Simulation summary

## Sc2CS (P3m1)
GGA-PBEsol results
formation energy: -0.88 eV per atom

## HfRe2 (P63/mmc, #194), biaxial ε_∥ = +0.75%, (0001) plane
r2SCAN meta-GGA results
cell volume per atom: 17.2 Å3/atom

## BaFe2PbO6 (P4/mmm, #123)
MS2 results
cell volume per atom: 11.8 Å3/atom

## AgDyO2 (I41/amd, #141)
GGA-PBE results
cell volume per atom: 14.8 Å3/atom

## Pb4Cd4S7Se (Cm, #8), uniaxial strain ε = +2.4% along [001]
GGA-PBEsol results
energy difference ΔE with respect to the unstrained lattice: 0.627 meV per atom
uniaxial stress (+ tensile, − compressive): 0.332 GPa

## Hf3Nb2C5 (R-3m, #166)
MACE-MPA-0 (machine-learned potential) results
bulk modulus B: 295 GPa

## LaY2 (P-6m2, #187), uniaxial strain ε = -1.2% along [11-20]
PET-OMAD-S (machine-learned potential) results
cell volume per atom: 32.2 Å3/atom

## Au5Pd3Sn8 (P-3m1), -0.75% biaxial strain in the (0001) plane
GGA-PBEsol results
computed energy band gap: 0.00 eV

## NbW3Se8 (Pmm2, #25), uniaxial strain ε = -2% along [100]
PBE+D3(BJ) results
cell volume per atom: 19.8 Å3/atom

## ordered CoGe0.5Si0.5 (P21, #4), biaxial ε_∥ = +3%, (001) plane
PET-OMAD-S+D3(BJ) (machine-learned potential) results
energy difference ΔE with respect to the unstrained lattice: 21.59 meV per atom
average in-plane stress (tensile positive): 10.02 GPa

## In6TeS5, sheet
GGA-PBEsol results
cell parameter a: 6.752 angstrom
average nearest-neighbour interatomic distance: 2.543 angstrom
thickness excluding van der Waals radii: 5.502 angstrom
minimum first-shell distance around S: 2.509 angstrom
d_max from S to its first coordination shell: 2.530 angstrom

## Hf2Zr4Ni3Pt3Ge6 (P-4m2)
GGA-PBEsol results
electron effective mass: 0.60 m₀

## tetragonal PbTiO3, biaxial ε_∥ = -0.8%, (110) plane
GGA-PBEsol results
harmonic mean of the directional hole effective masses: 0.468 m₀
energy difference ΔE with respect to the unstrained lattice: 1.041 meV per atom
average in-plane stress (tensile positive): -1.571 GPa

## MgSnO2 (P4mm)
SevenNet-0+D3(BJ) (machine-learned potential) results
cell volume per atom: 16.1 Å3/atom

## CsHgSe (Cmcm)
TPSS results
mean density of states in a window of roughly ±0.2 eV centred on E_F: 1.158 states/eV per atom

## Pb2HfTiO6 (P4mm, #99), space group Cm before optimization
GGA-PBE results
softest optical mode frequency at q = 0 (negative if unstable): 42.68 1/cm
average high-frequency dielectric constant: 6.268